compound & case & functional & remark & hole capture barrier from Marcus theory (initial charge state -2) [eV] \\
\hline
β-gallium oxide & complex formed by substitutional calcium on the gallium site and a vacant gallium site (CaGa–VGa), Ga sites: CN = 4 to O, d_avg = 1.84 Å, and CN = 6 to O, d_avg = 2.00 Å, M = 1 μB (q = -1), 0 μB (q = -2) & DD-r2SCAN & one charge is never the lowest (negative U); the carrier changes its orbital on the way; the host also self-traps holes; such barriers missed their lab check, and real ones can be far lower & 0.29 \\